According to DFT-r2SCAN, a Zn atom (bonded to 4 O; 2.75 Å from the defect) at an O vacancy holding one H (charge -1; as H on metal; the missing O was bonded to 1 In and 2 Ga; nearest metals Ga at 1.6 Å, Ga at 1.8 Å, In at 2.3 Å, Zn at 3.2 Å and Zn at 3.2 Å) in underdense amorphous InGaZnO4 of density 4.75 g/cm³ (remark: such values missed their lab check; a learned potential made the glass; metals trap two of the electrons, and in HSE06 such forms are almost never as stable as charge +1) has a quadrupole coupling C_Q of ⁶⁷Zn of 22.2 MHz and a field-gradient asymmetry η of 0.33.